formula  case  theory  remark  result
In diffusion along the coincidence interface of Cu(111) with N-terminated TiN(111)  matched at 4:3 surface cells, rotated by 30°, TiN strained by -2.4% and -2.4%  GGA-PBEsol  the same calculation in r2SCAN missed its lab check; an idealized interface  segregation energy from its most stable site in bulk Cu (negative if bound) -0.03 eV
C diffusion along the coincidence-site-lattice interface between Cu(111) and Ru(0001)  commensurate 13:12 supercell, rotated 16.1°, with Ru strained -2.7%/-2.7%  r2SCAN meta-GGA  this method missed its lab check; an idealized interface; metastable, as the host can rebuild around the defect  segregation energy from its most stable site in bulk Cu (negative if bound) -2.00 eV
Ti at the Σ11 (332)[1-10] symmetric tilt grain boundary in fcc Cu  solute coverage 0.83 atoms/nm²  RPBE  the same calculation in r2SCAN missed its lab check  segregation energy from its most stable site in bulk Cu (negative if bound) (most stable site) -0.23 eV
interfacial diffusion of H at the Cu(111)/α-Al2O3(0001) coincidence interface with Al termination  13:4 heterointerface supercell, azimuthal angle 13.9°, misfit strain of -4.2% and -4.2% accommodated in Al2O3  GGA-PBEsol  the same calculation in r2SCAN missed its lab check; an idealized interface; the cell's two interfaces act on each other across the thin layer  segregation energy from its most stable site in bulk Cu (negative if bound) -0.52 eV
C diffusion along the coherent interface of Cu(111) with two sheets of h-BN  1:1 heterointerface supercell, azimuthal angle 0°, misfit strain of 0.7% and 0.7% accommodated in BN  RPBE+D4  the same calculation in r2SCAN missed its lab check; an idealized interface  segregation energy from its most stable site in bulk Cu (negative if bound) -0.34 eV